Task: estimate the HSE06+D3(BJ) result for a sheet of Ga6 S1 Se1 Te4 (Cm) (number of layers: 1).
Answer: average electron effective mass 0.37 m_0

Q: What does r2SCAN+D3(BJ)-ATM give for Cd1 O3 Sn1 (R3c)?
A: The average electron effective mass is 0.19 m_0.

Task: estimate the mBJ result for Au2 Ba1 S4 Sn1 (I222).
Answer: average electron effective mass 0.63 m_0

Q: What does r2SCAN+rVV10+SOC give for ordered Mg$_{0.2}$Cd$_{0.2}$Zn$_{0.6}$Te (Cm)?
A: The average electron effective mass is 0.12 m_0.

Q: What does SCAN give for Ge1 Hf1 Mg2 O6 (R3)?
A: The average electron effective mass is 0.49 m_0.

Q: What does r2SCAN+D3(BJ) give for a sheet of ordered MoS$_{1.5}$Te$_{0.5}$ (C2/m) (number of layers: 1)?
A: The average electron effective mass is 0.56 m_0.

Q: What does DFT (PBEsol) give for Cu2 I4 Zn1 (I-42m)?
A: The average electron effective mass is 0.21 m_0.

Q: What does PBEsol+D3 give for ordered ZnS$_{0.25}$Te$_{0.75}$ (I-42m)?
A: The average electron effective mass is 0.10 m_0.

Q: What does DFT (PBEsol) give for ordered Sr$_{0.5}$Ca$_{0.5}$ZrO$_{3}$ (Pmn2$_{1}$)?
A: The average electron effective mass is 0.82 m_0.

Task: estimate the rev-vdW-DF2 result for a sheet of ordered PtS$_{0.5}$SeTe$_{0.5}$ (P2$_{1}$) (3 monolayers).
Answer: average electron effective mass 0.75 m_0

Q: What does HISS give for a sheet of ordered Hf$_{0.75}$Ti$_{0.25}$S$_{0.75}$Se$_{1.25}$ (Pm) (2 monolayers)?
A: The average electron effective mass is 0.42 m_0.

Task: estimate the DFT (PBEsol) result for Ba4CaTe5 (R-3m).
Answer: average electron effective mass 0.35 m_0